Computed values

scalar-relativistic r²SCAN run on isolated neutral V–Hf diatomic system, lowest-energy spin-unrestricted solution found finished: 2M_S at R = 0.3 Å = 1, 2M_S at R = 0.35 Å = 1, 2M_S at R = 0.4 Å = 1, 2M_S at R = 0.45 Å = 1, 2M_S at R = 0.5 Å = 1, 2M_S at R = 0.6 Å = 1